{"compound": "wurtzite AlN", "space_group": "P63mc", "system": "C substituting for N, 1 in 18", "method": "DFT (LDA)", "lattice parameter a [angstrom]": 3.114, "c lattice constant [angstrom]": 4.938, "⟨d_NN⟩ (dopant site, 4-fold coordination) [angstrom]": 1.942, "relative change in mean atomic volume [%]": 0.970}
{"compound": "MoTiSe4", "space_group": "P-6m2", "system": "Se-site I (ISe) (next to 3 Mo), 1 out of 16", "method": "PBE+D3(BJ)", "lattice parameter a [angstrom]": 3.365, "c lattice constant [angstrom]": 12.55, "⟨d_NN⟩ (dopant site, 3-fold coordination) [angstrom]": 2.733, "relative change in mean atomic volume [%]": 1.108}
{"compound": "LaYO3", "space_group": "P3m1", "method": "DFT (PBE)", "lattice parameter a [angstrom]": 3.812, "c lattice constant [angstrom]": 6.047, "D_calc [g/cm^3]": 6.018, "avg. NN distance r_NN [angstrom]": 2.333, "average nearest-neighbor distance around La (CN = 7) [angstrom]": 2.499}
{"compound": "2H-SiC", "space_group": "P6_3mc", "system": "Si-site In (InSi), 1 out of 18", "method": "DFT (r2SCAN)", "lattice parameter a [angstrom]": 3.099, "c lattice constant [angstrom]": 5.108, "⟨d_NN⟩ (dopant site, 4-fold coordination) [angstrom]": 2.140, "relative change in mean atomic volume [%]": 2.847}
{"compound": "PbCdCa", "space_group": "P-62m", "system": "Ca-site Sc (ScCa), Sc doping level: 11.1%", "method": "DFT (PBEsol)", "lattice parameter a [angstrom]": 7.701, "c lattice constant [angstrom]": 4.678, "⟨d_NN⟩ (dopant site, 15-fold coordination) [angstrom]": 3.564, "relative change in mean atomic volume [%]": -1.115}
{"compound": "RuTiSi", "system": "(001) slab, with a thickness of about 7 Å, orientation given in the ordered crystal's own axes", "method": "DFT (PBE)", "lattice parameter a [angstrom]": 3.958, "b lattice parameter [angstrom]": 6.101, "avg. NN distance r_NN [angstrom]": 2.429, "vertical height h between the lowest and highest atoms [angstrom]": 5.691}
{"compound": "CdGeN2", "system": "(11-20) slab, with a thickness of about 8 Å, orientation given in the ordered crystal's own axes", "method": "DFT (PBEsol)", "lattice parameter a [angstrom]": 5.674, "b lattice parameter [angstrom]": 5.765, "avg. NN distance r_NN [angstrom]": 1.912, "vertical height h between the lowest and highest atoms [angstrom]": 7.304}
{"compound": "W2S3Se", "space_group": "P3m1", "method": "PBE+D3(BJ)", "lattice parameter a [angstrom]": 3.184, "c lattice constant [angstrom]": 24.59}
{"compound": "CdTe", "method": "DFT (PBEsol)", "lattice parameter a [angstrom]": 6.489, "D_calc [g/cm^3]": 5.833, "avg. NN distance r_NN [angstrom]": 2.810, "smallest interatomic separation [angstrom]": 2.810, "measured": "a = 6.486 Å (300 K), density = 5.9 g/cm³ (298 K)"}
{"compound": "Zn2SSe", "space_group": "P3m1", "system": "Se-site P (PSe) (site 3 of 3), P doping level: 11.1%", "method": "DFT (r2SCAN)", "lattice parameter a [angstrom]": 3.885, "c lattice constant [angstrom]": 19.23, "⟨d_NN⟩ (dopant site, 4-fold coordination) [angstrom]": 2.306, "relative change in mean atomic volume [%]": -0.879}
{"compound": "NiCoSi4", "space_group": "P4/mmm", "method": "DFT (PBEsol)", "lattice parameter a [angstrom]": 3.772, "c lattice constant [angstrom]": 5.333}
{"compound": "In4Se3S", "space_group": "P3m1", "system": "Pb substituting for In (site 4 of 4), under +1% of biaxial strain in the (0001) plane, 6.25% Pb", "method": "PBE+D3(BJ)", "lattice parameter a [angstrom]": 4.035, "c lattice constant [angstrom]": 16.67, "⟨d_NN⟩ (dopant site, 4-fold coordination) [angstrom]": 2.804, "relative change in mean atomic volume [%]": 1.015}
{"compound": "ZrVCoSi2", "space_group": "I-4m2", "system": "Ge substituting for Si, 25% Ge", "method": "DFT (PBEsol)", "lattice parameter a [angstrom]": 3.735, "c lattice constant [angstrom]": 10.42, "⟨d_NN⟩ (dopant site, 5-fold coordination) [angstrom]": 2.397, "relative change in mean atomic volume [%]": 1.545}
{"compound": "Th3Y", "space_group": "Pm-3m", "method": "DFT (r2SCAN)", "lattice parameter a [angstrom]": 5.058}
{"compound": "TaGaBa2O6", "space_group": "Fm-3m", "system": "Ba-site In (InBa), 1 out of 8", "method": "DFT (r2SCAN)", "lattice parameter a [angstrom]": 8.046, "⟨d_NN⟩ (dopant site, 12-fold coordination) [angstrom]": 2.824, "relative change in mean atomic volume [%]": -0.905}
{"compound": "GaCuBaP2", "space_group": "I-4m2", "system": "Ga-site Ge (GeGa), 1 out of 5", "method": "DFT (PBE)", "lattice parameter a [angstrom]": 3.998, "c lattice constant [angstrom]": 13.19, "⟨d_NN⟩ (dopant site, 4-fold coordination) [angstrom]": 2.472, "relative change in mean atomic volume [%]": 0.801}